DFT results

the aqueous cleavage of the Sn-O bond of Sn(CH3)(OH)2-OSn(OH)2CH3 (a cluster model of a tin-oxo resist) by HO2⁻ (keeping its O-O bond), 3 further explicit waters, etchant at 1 mol/L, a path on which the metal first binds the new group | ωB97M-V/C-PCM//B3LYP-D4 (remark: this method missed its lab check; the change with temperature is unreliable; rough, as its top isn't a saddle; the metal has fewer neighbors than in many solids, so may react far more easily than its film; the metal may hold too few waters; ωB97M-V's barriers on metals are below measured ones; forms with a further bridge, which can be much lower, were left out) | lg(k/s⁻¹) per bond from Eyring theory at 80 °C and c(etchant) = 1 mol/L: 6.2
L12 Zr3Al | HSE06 (remark: not checked against measurements) | ρ₀λ figure of merit in the constant-mean-free-path approximation: 14.7 ×10⁻¹⁶ Ω m²
interstitial H in amorphous In-Ga-Zn oxide (In:Ga:Zn = 2:1:2), charge -1, with H bonded to In at 1.81 Å, Zn at 1.90 Å, and 2.53 Å from the nearest O | r2SCAN (remark: a learned potential made the glass; this method's wavenumbers just missed their lab check) | highest harmonic wavenumber of H: 1488 1/cm | H Bader charge: -0.41 e
one iron atom on an unsupported 1H-MoSe2 monolayer with a pair of selenium vacancies stacked directly above one another in the two faces | RPBE on r2SCAN+rVV10 geometries (remark: the same calculation in r2SCAN+rVV10 missed its lab check) | E_bind at the most favourable binding site, free-atom reference, positive when bound: 2.92 eV | transition-state energy relative to the isolated atom, for passage through the sheet: -1.41 eV | energy change from an adatom on the pristine sheet to the most stable site: -1.75 eV | transition-state energy of through-layer migration, adatom on the pristine layer as reference: -0.24 eV
gas-phase dissociative ionization e⁻ + AlMe(nBu) → Al(nBu) + CH3⁺ + 2 e⁻ | ωB97M-V//ωB97X-D3(BJ) (remark: not checked against measurements) | minimum energy thermochemically required for the reaction at 0 K: 11.57 eV
pair of neutral Li and Si atoms in vacuum, lowest electronic state found, relative to the separate atoms | scalar-relativistic PBE0 (remark: not checked against measurements) | interaction energy ΔE_int at 2 Å: -1.406 eV
solid Ir(C15H26P)(CO) (C15H26P has SMILES CCP(CC)CC[c-]1c(C)c(C)c(C)c1C), molecular crystal, space group P21/c, 4 formula units per primitive cell | r2SCAN-D4//rev-vdW-DF2 (remark: the same calculation in rev-vdW-DF2 missed its lab check on differences between like compounds) | sublimation energy excluding zero-point and thermal contributions: 123.8 kJ/mol | estimated sublimation enthalpy ΔH_sub at 298 K (static ΔE_sub − 2RT): 118.8 kJ/mol | D4 London dispersion contribution to the sublimation energy (no vibrations): 76.7 kJ/mol
gaseous CrF2 | PBE0-D3(BJ) | μ: 2.72 D | E_HOMO: -7.40 eV | calculated HOMO-LUMO separation: 4.44 eV | ZPE correction to the electronic energy: 8.9 kJ/mol | standard molar entropy at 298 K: 284 J/(mol K) | ω of the strongest IR band (harmonic): 741 1/cm
Si(111), with one H on each top Si atom, etch step (*Si)GeI3 + HCl(g) → *SiH + GeI3Cl(g) (HCl breaking the last Ge-Si back bond), 1.15 nm² cell | RPBE//r2SCAN+rVV10 (remark: not checked against measurements) | reactant adsorption energy before reaction (negative means binding): 0.05 eV | net reaction energy including product desorption, relative to the separated reactants: -0.64 eV | reaction energy from the separated reactants to the adsorbed products, before desorption: -0.50 eV | reaction energy of the product desorption step: -0.14 eV
rutile TiO2 with 1 Ti replaced by Zr in a supercell of 8 formula units, (101) film clamped to the lattice of RuO2, space group P-1, the ideal rutile cell's axes | PBEsol on r2SCAN+rVV10 geometries (remark: not checked against measurements; for one orientation of the dopants) | mean Born dynamical charge of oxygen in the a direction: -3.18 e | mean Born effective charge Z*bb of O: -3.02 e | avg. O Born effective charge (BEC, cc component): -3.66 e
C_Co defect 3.8 Å beneath the Si-terminated (111) surface of CoSi2 | RPBE on rescaled rev-vdW-DF2 geometries (remark: the same calculation in rev-vdW-DF2 missed its lab check on pure metals; the thin clean slab is slightly more stable with its upper planes slid) | E_f(C_Co) referenced to CH4(g) − 2 H2(g) and to FM bulk Co: 4.58 eV
hydroxylated monoclinic HfO2(-111), with 2.3 terminal OH and 2.3 bridging OH per nm², N atom (in C6H6N; bonded to H and C, and to Hf of the surface; accepting an H bond from O) of the adsorbed product of the step OH* + aniline → NHPh* + H2O, coverage 0.76 per nm² | r2SCAN ΔSCF on r2SCAN+rVV10 geometries (remark: its lab check passed, but had no case like this; the product may have lower forms) | N 1s BE (vs. E_vac of the adsorbate-free surface, one-point calibration to experiment): 402.50 eV
Zr-doped m-HfO2 (P21/c, 50% of cation sites) with layer-by-layer dopant filling of adjacent cation planes normal to the polar phase's c axis, stress-free, Hf16Zr16O64 cell | LDA (remark: not checked against measurements) | total energy relative to the ferroelectric orthorhombic phase (Pca21): -44.4 meV per formula unit
La-Nb co-doped m-HfO2 (P21/c), 3.12 cat% La and 3.12 cat% Nb, stress-free, one quasi-random Hf30LaNbO64 cell | LDA (remark: not checked against measurements) | average high-frequency dielectric constant ε∞: 5.06
Ni(CH3CH(CH3)NC(CH3)NC(CH3)CH3)(iPr-amd) adsorbed on Ni-terminated δ-Ni2Si(100) (axes b < a < c), iPr-amd: N,N'-diisopropylacetamidinate | rev-vdW-DF2 (remark: some starts fell apart, so it may be short-lived) | sum of net atomic Bader charges over the adsorbate: -0.64 e | adsorption-induced work function shift Δφ for a surface area of 1.57 nm² per adsorbate: -1.63 eV | highest adsorbate normal-mode frequency (harmonic approximation): 3055 1/cm
O atom adsorbed on Mo(110) at a CH2CHCH2 precoverage of 1.8 nm⁻², 1.12 nm² cell | rev-vdW-DF2 | d(O_ads–Mo_surf), shortest: 2.03 Å